Calculated properties

Q: What does r²SCAN molecular dynamics give for a primary knock-on nitrogen atom in Si3N4 (β-phase Si3N4, primary knock-on atom off the C_3 axes, 3-fold coordinated by Si, 182-atom simulation cell at 0 K, launched in the [0.1 -0.05 -0.05 1] direction, 38° from head-on with a bonded neighbour, aimed to miss the Si atom 1.4 Å ahead by 1.1 Å) (remark: not checked against measurements)?
A: The minimum recoil energy to leave any persistent lattice defect is 19.7 eV and the TDE for Frenkel pair production (PKA or any other atom) is 19.7 eV.

Task: estimate the r²SCAN molecular dynamics result for a primary knock-on arsenic atom in GaAs [#216] (primary knock-on atom with 4 bonds to Ga, directed along [-0.2 -1 -0.57], 29° from head-on with a bonded neighbor, aimed 1.2 Å wide of the Ga atom 2.1 Å ahead, 144-atom system at 0 K) (remark: not checked against measurements).
Answer: minimum recoil energy to leave any persistent lattice defect 21.6 eV and TDE for Frenkel pair production (PKA or any other atom) 23.7 eV

Task: estimate the r²SCAN molecular dynamics result for a primary knock-on nitrogen atom in AlN [#186] (wurtzite, PKA bonded to 4 Al, 192-atom supercell at 0 K, recoil direction [-0.79 -0.21 1 -0.34], 40° from the direction to a bonded neighbor, impact parameter 1.2 Å with the Al atom 1.5 Å ahead) (remark: not checked against measurements).
Answer: minimum recoil energy to leave any persistent lattice defect 28.4 eV and TDE for Frenkel pair production (PKA or any other atom) 28.4 eV

Q: What does r²SCAN molecular dynamics give for a primary knock-on aluminum atom in Al2O3 (structure: corundum, PKA coordination: 6 O, cell: 190 atoms, temperature: 0 K, recoil angle to [0001]: ~3°, angle from head-on to a bonded neighbor: 46°, impact parameter: 0.1 Å (Al atom 2.6 Å ahead)) (remark: this method missed its lab check in oxides)?
A: The minimum recoil energy to leave any persistent lattice defect is 26.0 eV.

Task: estimate the r²SCAN molecular dynamics result for a primary knock-on oxygen atom in HfO2 (monoclinic baddeleyite structure, axes a < b < c, β = 99°, bonded to 4 Hf, 192-atom cell at 0 K, kicked along [-1 0.34 0.28], 20° from pointing at a bonded neighbour, on a line that passes 0.7 Å from the Hf atom 2.0 Å ahead) (remark: this method missed its lab check in oxides; the pseudopotentials are a few % off in the closest collision).
Answer: minimum recoil energy to leave any persistent lattice defect 28.4 eV and TDE for Frenkel pair production (PKA or any other atom) 28.4 eV

Task: estimate the r²SCAN molecular dynamics result for a primary knock-on silicon atom in SiGe [#216] (PKA bonded to 4 Ge, 144-atom supercell, T = 0 K, recoil about 3° off [-1-1-1] and 68° from the direction to a bonded neighbor, impact parameter 2.1 Å with the Ge atom 4.1 Å ahead) (remark: not checked against measurements).
Answer: minimum recoil energy to leave any persistent lattice defect 9.52 eV and TDE for Frenkel pair production (PKA or any other atom) 9.52 eV

Q: What does r²SCAN molecular dynamics give for a recoiling Si atom in Si [Fd-3m] (bonded to 4 Si, 144-atom cell at 0 K, kicked about 3° off [111], 3° from pointing at a bonded neighbour, on a line that passes 0.1 Å from the Si atom 2.4 Å ahead) (remark: not checked against measurements; may be too low, as the damage wasn't relaxed)?
A: The minimum recoil energy to leave any persistent lattice defect is 12.5 eV and the TDE for Frenkel pair production (PKA or any other atom) is 12.5 eV.